{"compound": "InGaAsBi", "space_group": "Pmm2", "method": "PBEsol", "bulk modulus [GPa]": 48}
{"compound": "Al7P3As2Sb2", "space_group": "R3m", "method": "PBEsol", "bulk modulus [GPa]": 70}